Simulation summary

compound & case & method & remark & mean O 1s binding energy shift in the initial-state approximation, relative to the same atoms without the defect [eV] \\
\hline
amorphous InGaZnO4 (cooled at 270 K/ps) & 12 O atoms (those within 4 Å of the defect) at an O vacancy holding one H (charge +1; as H on metal; the missing O was bonded to 1 In, 1 Ga and 2 Zn; nearest metals Zn at 1.6 Å, In at 2.2 Å, Zn at 2.6 Å, Ga at 3.1 Å and In at 3.4 Å) & DFT (r2SCAN) & not checked against measurements; a learned potential made the glass; includes a lasting rearrangement of the glass; without the cell's charged background, about 0.2 eV higher per unit of positive charge & -0.06 \\